First-principles data

Crystal	Case	Theory	Average transverse effective charge Z*_T of Ge [e]	Average transverse effective charge Z*_T of Zr [e]	Average transverse effective charge Z*_T of Sn [e]	Average transverse effective charge Z*_T of O [e]
monoclinic ZrO₂, space group P21/c, with Ge on 3.12% and Sn on 3.12% of cation sites	fully relaxed, single Zr₃₀GeSnO₆₄ SQS	r2SCAN+rVV10	4.49	5.29	4.56	-2.62